## wurtzite AlN (P63mc), Tc on Al's site, charge +2, spin 1, about C3v symmetry, nucleus: Al with 4 N at 1.87 to 1.96 Å, 3.19 Å from the atom with the most spin, mean of 3 alike
hybrid DFT (HSE06) results
remark: the isotropic part lacks core polarization
smallest-magnitude principal value of the ²⁷Al hyperfine tensor: 4.43 MHz
intermediate-magnitude principal value of the ²⁷Al hyperfine tensor: 4.71 MHz
²⁷Al principal hyperfine constant Aii (largest in magnitude): 8.57 MHz